Calculated properties

cubic Ba2PoMnO6(1 1 0) slab in Fm-3m, slab thickness = 5.8 Å; vdW-DF-C09 (remark: not the ground state); maximum site-projected spin moment 2.472 μB
beta-TeO3, Ta replacing Te (Ta_{Te}), substituted fraction x = 1/8; TASK; total spin magnetic moment of the cell 0.998 μB; maximum site-projected spin moment 0.054 μB